{"compound": "AgRh2Ir3Sb4Te2Se6", "space_group": "P3", "method": "r²SCAN+rVV10", "formation energy from the elements [eV atom⁻¹]": -0.44}
{"compound": "KNaRuOsO6", "space_group": "R-3", "method": "r²SCAN+rVV10", "formation energy from the elements [eV atom⁻¹]": -1.46}
{"compound": "CuGaGe2P4", "space_group": "Pc", "method": "r²SCAN+rVV10", "formation energy from the elements [eV atom⁻¹]": -0.23}
{"compound": "Sr2AuP", "space_group": "Fm-3m", "method": "r²SCAN+rVV10", "formation energy from the elements [eV atom⁻¹]": -1.03}
{"compound": "GeSe", "space_group": "R-3m", "method": "r²SCAN+rVV10", "formation energy from the elements [eV atom⁻¹]": -0.24, "measured": "GeSe (Pnma): formation enthalpy -50.3 kJ/mol, or -0.26066 eV/atom (298.15 K)"}
{"compound": "MgAl14O18(NO3)2(OH)6", "space_group": "R-3", "method": "r²SCAN+rVV10", "formation energy from the elements [eV atom⁻¹]": -2.53}
{"compound": "Si3O6At", "space_group": "C2/m", "method": "r²SCAN+rVV10", "formation energy from the elements [eV atom⁻¹]": -2.69}
{"compound": "CuNi4O5", "space_group": "P-1", "method": "r²SCAN+U+rVV10", "formation energy from the elements [eV atom⁻¹]": -1.12}
{"compound": "Ni2CuAs3", "space_group": "P6_3/mcm", "method": "DFT (PBEsol)", "formation energy from the elements [eV atom⁻¹]": -0.21}
{"compound": "FrNb3O8", "space_group": "R-3c", "method": "HSE06 hybrid DFT", "formation energy from the elements [eV atom⁻¹]": -2.65}
{"compound": "Pd19Pt2Au6O30", "space_group": "Immm", "method": "r2SCAN meta-GGA", "formation energy from the elements [eV atom⁻¹]": -0.47}
{"compound": "Be2TaBO6", "space_group": "Ibam", "method": "r2SCAN meta-GGA", "formation energy from the elements [eV atom⁻¹]": -2.82}
{"compound": "BiAsO3", "space_group": "R3c", "method": "PBE0", "formation energy from the elements [eV atom⁻¹]": -1.12}
{"compound": "CsDyS2", "space_group": "R-3m", "method": "r²SCAN+rVV10", "formation energy from the elements [eV atom⁻¹]": -2.18}
{"compound": "TlSn2Br5", "space_group": "I4/mcm", "method": "r2SCAN meta-GGA", "formation energy from the elements [eV atom⁻¹]": -0.89}
{"compound": "γ-Mg2SiO4", "method": "r2SCAN meta-GGA", "formation energy from the elements [eV atom⁻¹]": -3.02, "measured": "formation enthalpy -513.3 kcal/mol, or -3.18 eV/atom (spinel, 298 K)"}